Compound, Symmetry, System, Functional, Theoretical electronic band gap [eV]
Ge2SnF8, "C2/m, monoclinic", "isolated sheet, 1 ML", r2SCAN+rVV10+SOC, 4.1
Y2Zr2N3, C2/m, -, DFT (r2SCAN), 0.0
Sn2ZrHfS8, "C2/m, monoclinic", -, HSE06@PBE, 1.2
PtPd5Cu6, Cmmm, "(010) surface, 6.3 Å film", hybrid DFT (HSE06), 0.0